DFT results

CsBH2F2 (Imm2); AFQMC; cohesive energy: 3.988 eV per atom
stishovite (SiO2) (P42/mnm); AFQMC; cohesive energy: 6.372 eV per atom [experiment: cohesive energy 1809.7 kJ/mol (stishovite, 298 K, enthalpy of atomisation from thermochemical data)]
BN (Fmm2); AFQMC; cohesive energy: 6.777 eV per atom [experiment: BN (phase not stated): cohesive energy 1299 kJ/mol (heats of formation)]
GeS2 (P42/nmc); AFQMC; cohesive energy: 3.728 eV per atom [experiment: GeS2 (phase not stated): cohesive energy 3.63 eV per atom (heats of formation)]
CO2 (P6222); AFQMC; cohesive energy: 4.953 eV per atom
SrSnS2 (Amm2); AFQMC; cohesive energy: 4.250 eV per atom
InSbSe3 (P3m1); AFQMC; cohesive energy: 3.108 eV per atom
ordered CdSe0.5Te0.5 (P3m1); AFQMC; cohesive energy: 2.432 eV per atom
GeH2Br2 (C2/m); AFQMC; cohesive energy: 2.626 eV per atom
RbAsH4 (C2); AFQMC; cohesive energy: 2.171 eV per atom